Calculated properties

## GeMg6O8 (Fm-3m), -1.6% biaxial strain parallel to (001)
mTASK results
calculated band gap E_g: 7.05 eV